* amorphous InGaZnO4, O atom (bonded to 2 In and 2 Zn; 3.04 Å from the defect) at interstitial H (charge -1; as a hydroxyl; nearest metals Zn at 2.2 Å, Ga at 2.2 Å, Ga at 2.6 Å, Zn at 2.8 Å and In at 3.1 Å): HSE06 on r²SCAN geometries (remark: such values missed their lab check; a learned potential made the glass; metals trap two of the electrons, and in HSE06 such forms are almost never as stable as charge +1; includes a lasting rearrangement of the glass) ¹⁷O C_Q 1.69 MHz